First-principles data

## monoclinic HfO<sub>2</sub>, Cu interstitial defect, net spin moment: 0 μB for charge +1, 1 μB for charge 0
r²SCAN results
remark: one charge is never the lowest (negative U); this method missed its lab check
transition level above valence band (+1/0): 4.15 eV
transition level below conduction band (+1/0): 0.43 eV